DFT results

| crystal | space group | system | functional | remark | result |
|---|---|---|---|---|---|
| Ta2N | P-31m | -1.5% biaxial strain in the (0001) plane | GGA-PBEsol | doubtful | energy relative to the unstrained cell 8.754 meV/atom |
| Sn3Ge7Si2 | Cm | +1% biaxial strain in the (010) plane | GFN1-xTB (tight binding) | - | energy relative to the unstrained cell 1.797 meV/atom; mean in-plane stress, positive in tension 1.007 GPa |